Formula; System; Functional; Remark; E_m(Ge_i) along [-101], interstitial or interstitialcy [eV]; E_m(Ge_i) along [1-21], interstitial or interstitialcy [eV]
diffusion of Ge along the Ir(111)–α-quartz SiO₂(0001) coincidence boundary, SiO₂ being O-terminated; 13:4 coincidence cell, rotation angle 13.9°, SiO₂ strained by -0.4% and -0.4%; RPBE; "the same calculation in r2SCAN missed its lab check; an idealized interface; metastable, as the host can rebuild around the defect"; 1.52; 1.52